DFT results

At the HSE06 hybrid DFT level, the Si(Hf)-W(Hf) associate in monoclinic hafnium oxide (P2_1/c) (charge -2, spin 1, about C1 symmetry, nucleus: W with 6 O at 2.02 to 2.24 Å, part of the defect and with the most spin) (remark: transition-metal guests' couplings missed their lab check; may be spin-contaminated; much of the isotropic part may be the PAW potential's error; the PAW potential made test molecules' isotropic parts too large; the orbital term is left out, and may be large; the isotropic part lacks core polarization; in a test radical the isotropic part was over 25% off the all-electron value) shows an isotropic hyperfine parameter a for ¹⁸³W of -257 MHz.